Simulation summary

At the DFT (PBEsol) level, a (010) slab of Ir2S3 (iridium(III) sulfide) (Pbcn) (thickness t = 12.0 Å) shows an E_vac − E_VBM of 5.34 eV.
According to MACE-MPA-0 (machine-learned potential), AuMg2Sr (Cmcm) has a wavenumber of the lowest-lying optical phonon at the Brillouin zone centre (negative if imaginary) of 46.63 cm-1.
At the rVV10 level, the point defect P_Se (site 1 of 3) in ZrHfSe3Te (P-3m1) (1 out of 18) shows an electronic density of states near the Fermi level (within about 0.4 eV) of 0.231 states/eV per atom.
According to r2SCAN meta-GGA, the point defect V_Pd^{×} (next to 8 Pd and 6 Sn) in Sn3Pd7Mn2 (I4/mmm) (24-atom cell, μ_i = μ_i(pure element)) has an E_form of 0.98 eV.
At the HISS level, a sheet of Cu2SnCl6 (R3) (2 layers) (remark: doubtful) shows an E_vac − E_VBM of 7.56 eV.
At the r2SCAN meta-GGA level, Fe3Co4Pt3Ni2 (Pm) shows an electronic density of states near the Fermi level (within about 0.4 eV) of 0.667 states/eV per atom, a spin polarization near the Fermi level of -61.96 % and a largest single-site spin moment (m_max) of 3.102 Bohr magnetons.
At the DFT (PBEsol) level, the point defect In_Cd in CdBa2Se3 (Pnma) (1 out of 8) (remark: doubtful) shows a ΔE_sub of 0.73 eV.
At the r²SCAN+D3(BJ) level, the point defect Cd_Bi in tetradymite-type Bi2Te2Se (R-3m) (1 out of 14) shows a ΔE_sub of 0.43 eV.
According to optB88-vdW, Mo9Nb2Ta (Immm) has an electronic density of states near the Fermi level (within about 0.4 eV) of 0.541 states/eV per atom.
According to r2SCAN meta-GGA, SnZrHf (P4/nmm) has an electronic density of states near the Fermi level (within about 0.2 eV) of 0.699 states/eV per atom.
According to DFT (PBEsol), a (11-20) slab of Ni2CoRu (R-3m) (thickness t = 5.1 Å) has an electronic density of states near the Fermi level (within about 0.2 eV) of 1.605 states/eV per atom, a spin polarization near the Fermi level of -37.79 % and a largest single-site spin moment (m_max) of 1.935 Bohr magnetons.
At the MS-PBEl level, the point defect Hf_Sc (site 1 of 4) in In2ZrSc9 (P4/mmm) (1 out of 18) shows an electronic density of states near the Fermi level (within about 0.4 eV) of 1.285 states/eV per atom.
At the HSE06 hybrid DFT level, a (110) slab of CoRh (I41/amd) (thickness t = 10.2 Å) shows a computed band gap of 0.00 eV.
At the DFT (PBEsol) level, Co2Cu4AgAl (Pmm2) (remark: doubtful: the cell and its end members may not have kept one structure) shows a mixing enthalpy with respect to Pmm2 Co2Cu5Al and Pmm2 Co2Ag5Al of 33.91 meV atom⁻¹.
At the DFT (PBEsol) level, SrNiAs2 (Cmcm) (remark: doubtful) shows an electronic density of states near the Fermi level (within about 0.2 eV) of 0.321 states/eV per atom.
According to HSE06 hybrid DFT, the (100) surface of Cs2RbI3 (Immm) (10.6 Å film) has a conduction band minimum below the vacuum level of 1.47 eV.
At the r²SCAN+SOC level, the point defect Cd_Pd (site 1 of 2) in CuPd2Mg (I4/mmm) (1 out of 16) shows an electronic density of states near the Fermi level (within about 0.4 eV) of 0.267 states/eV per atom.
According to SevenNet-l3i5 (machine-learned potential), Al3RhSc3Si2 (P-62m) has a c44 of 56.21 GPa, a ν (Hill average) of 0.326, a polycrystalline P-wave velocity of 6.475 km/s, a S-wave velocity of the polycrystalline material of 3.289 km/s and a Debye temperature derived from elastic moduli of 425.7 K.
At the HSE06 hybrid DFT level, the (110) surface of Pt3Au (Pmmm) (11.4 Å film) (remark: doubtful: it includes the strain energy of another functional's geometry) shows a surface energy of 1.45 J m-2.
According to DFT (PBEsol), a (010) slab of RhZrMg (Pnma) (thickness t = 9.4 Å) has a surface energy of 1.48 J m-2.
At the HISS level, TaHf7C6N2 (Cm) shows an electronic density of states near the Fermi level (within about 0.4 eV) of 0.163 states/eV per atom.
At the DFT (PBEsol) level, a (100) slab of Sn2NiAuBa (≈9-Å-thick layer with the outermost Sn substituted by In, indices in the ordered crystal's lattice basis) shows a mean nearest-neighbour (NN) spacing of 2.749 Å, a thickness t measured between outermost atomic centres of 7.420 Å and a separation between a replacement atom and the closest atom in the rest of the thin film of 2.596 Å.
At the HSEsol level, an isolated sheet of InSbS (C2/m) (layer count 2) shows an E_vac − E_VBM of 5.66 eV.
At the DFT (PBEsol) level, NaMn3O6 (C2/m) shows a Debye temperature derived from elastic moduli of 395.2 K.
According to HSE06 hybrid DFT, a (110) slab of AlZnPdRh (P4mm) (thickness t = 4.3 Å) (remark: doubtful: it includes the strain energy of another functional's geometry) has a surface energy of 1.70 J m-2.
According to MS-B86bl, Ca2Ag3Au5P4 (Pm) (remark: doubtful: it includes the strain energy of another functional's geometry) has a mixing enthalpy with respect to P42/mnm CaAg4P2 and P42/mnm CaAu4P2 of -21.98 meV atom⁻¹.
According to HSEsol+SOC, a (001) slab of IrLaGe (P213) (thickness t = 6.5 Å) has an electron work function of 3.55 eV.
At the mBEEF level, Y8As4P3S (R-3m) shows an electronic density of states near the Fermi level (within about 0.4 eV) of 0.162 states/eV per atom.
According to HSE06 hybrid DFT, W2VCN2 (P-6m2) has an electronic density of states near the Fermi level (within about 0.2 eV) of 0.284 states/eV per atom.
According to PET-OMat-S (machine-learned potential), Ba2SrCl6 (Immm) has a ΔE_f of -2.72 eV/atom.
At the DFT (PBEsol) level, a (110) slab of chalcopyrite ZnSiSb2 (thickness t = 12.8 Å) shows a conduction band minimum below the vacuum level of 4.51 eV.
At the vdW-DF level, a (10-11) slab of LaMg2As2 (≈10-Å-thick layer with the outermost As substituted by P, indices in the ordered crystal's lattice basis) shows an electronic density of states near the Fermi level (within about 0.2 eV) of 0.465 states/eV per atom.